Computed values

Crystal & Symmetry & System & Theory & Minimum Ta–Ta separation [Å] \\
\hline
Y7TaIr6Au2 & I4/mmm & middle pair & r²SCAN & 4.148 \\
TaPd11Sn4 & Amm2 & close pair & r²SCAN & 2.831 \\